Calculations on cubic intermetallic Ta₂CrRu [Fm3̄m] with LDA yield a formation energy of -0.25 eV per atom. Calculations on orthorhombic magnesium iron oxide (Mg₃FeO₄) [Cmmm] with LDA (remark: not the ground state; doubtful: it includes the strain energy of another functional's geometry) yield a formation energy of -2.54 eV per atom. Experiment gives SrB2F8 (phase not stated) a formation enthalpy of -921 kcal/mol, or -3.63 eV/atom (298 K). With r²SCAN+rVV10, we obtain for trigonal SrB₂F₈ [P3̄m1] a formation energy of -3.46 eV per atom. Calculations on monoclinic PNO₂Br₆ [C2/m] with LDA yield a formation energy of -0.42 eV per atom. With RPA@r²SCAN, we obtain for tetragonal Tl₂HCl [P4/mmm] (remark: doubtful: it includes the strain energy of another functional's geometry) a formation energy of -0.23 eV per atom. With optB88-vdW, we obtain for Al5Sn3 [P4/mmm] a formation energy of 0.20 eV per atom. In experiments on PuAl2 (Fd-3m), the formation enthalpy is -141.9 kJ/mol, or -0.4902 eV/atom. Calculations on hexagonal intermetallic PuAl₂ [P6/mmm] with SevenNet-l3i5 (machine-learned potential) (remark: not the ground state) yield a formation energy of -0.36 eV per atom. Measurements on Mg2Ga (P-62c) find a formation enthalpy of -27.2 kJ/mol (derived from measured fusion and liquid mixing enthalpies, fusion and mixing calorimetry). With LDA, we obtain for hexagonal intermetallic Mg₂Ga [P6̄2c] (remark: doubtful: it includes the strain energy of another functional's geometry) a formation energy of -0.14 eV per atom. Calculations on monoclinic SnNbS₃Se [Pm] with r²SCAN+rVV10 yield a formation energy of -0.80 eV per atom. With r²SCAN+D3(BJ), we obtain for V2Sn2S5Se3 [Pm] (remark: doubtful: it includes the strain energy of another functional's geometry) a formation energy of -0.66 eV per atom. Calculations on monoclinic intermetallic TiMo [C2/m] with PBEsol yield a formation energy of -0.13 eV per atom. Calculations on Sr2Cu2SnSe5 [C2/m] with r2SCAN yield a formation energy of -1.10 eV per atom. Calculations on rhombohedral zirconium tungsten titanium carbide (Zr₂WTi₂C₅) [R3̄m] (R-3m order with 25% unlike pairs) with r2SCAN yield a formation energy of -0.81 eV per atom. With PET-OMat-S (machine-learned potential), we obtain for monoclinic magnesium aluminum cadmium sulfide (Mg₂Al₂CdS₆) [C2/m] a formation energy of -1.05 eV per atom. Calculations on tetragonal lithium indium gallium sulfide (Li₂InGaS₄) [I4̄2m] with r2SCAN yield a formation energy of -1.17 eV per atom. Experimentally, MnSi (P213) has a formation enthalpy of -58.8 kJ/mol (298 K). Calculations on cubic manganese monosilicide [Pm3̄m] with revTPSS yield a formation energy of -0.50 eV per atom. Calculations on tetragonal La₂Sb₄O₈BrCl [I4/mmm] with r2SCAN yield a formation energy of -2.16 eV per atom. With OFR2, we obtain for Mo2Ru3 [I4/mmm] (remark: doubtful: it includes the strain energy of another functional's geometry) a formation energy of 0.25 eV per atom. Calculations on orthorhombic intermetallic V₆MnCo [Amm2] with r²SCAN+rVV10 yield a formation energy of -0.09 eV per atom. With PET-MAD-S 1.6+D3(BJ) (machine-learned potential), we obtain for monoclinic C₂H₁₂In₂N₂ [P2₁/c] a formation energy of 0.02 eV per atom. Calculations on LaCdPO [R-3m] with HSE06 (remark: doubtful: it includes the strain energy of another functional's geometry) yield a formation energy of -1.92 eV per atom. With LDA, we obtain for orthorhombic NbGeO₄ [Cmmm] (remark: doubtful: it includes the strain energy of another functional's geometry) a formation energy of -2.50 eV per atom. With RPA@r²SCAN, we obtain for orthorhombic sodium thallium oxide (NaTlO) [Pmmn] (remark: doubtful: it includes the strain energy of another functional's geometry) a formation energy of -1.07 eV per atom. With r²SCAN+rVV10, we obtain for monoclinic intermetallic Mo₄Rh₈Co₃Ni [Cm] (remark: doubtful: it includes the strain energy of another functional's geometry) a formation energy of -0.15 eV per atom.